DFT results

crystal; symmetry; case; method; density of states N(E) averaged over approximately EF ± 0.4 eV [states/eV per atom]; near-EF spin polarization [%]; max. atomic spin moment ms [μB]; energy relative to the unstrained structure [meV/atom]; average in-plane normal stress (+ tensile, − compressive) [GPa]
NbTaV2O8; #6; +1% biaxial strain in the (001) plane; GGA-PBE; 0.398; 76.24; 1.790; 1.780; 2.568